## gallium nitride, Ca substitutional on Ga complexed with a Fe substitutional on Ga (CaGa–FeGa), in its lowest form at each charge
hybrid DFT (HSE06) results
remark: not checked against measurements
hydrostatic strain-induced shift in formation energy for charge state q = 0 at ΔV/V = -1.5%: 196 meV
hydrostatic strain-induced shift in formation energy for charge state q = 0 at ΔV/V = +1.5%: -195 meV
strain-induced shift in formation energy under -2% in-plane biaxial strain on (001), charge state q = 0: 452 meV
strain-induced shift in formation energy under +2% in-plane biaxial strain on (001), charge state q = 0: -549 meV
change in defect formation energy at -1% strain under uniaxial stress along [100] for charge state 0, most favorable orientation: 78 meV
change in defect formation energy at +1% strain under uniaxial stress along [100] for charge state 0, most favorable orientation: -94 meV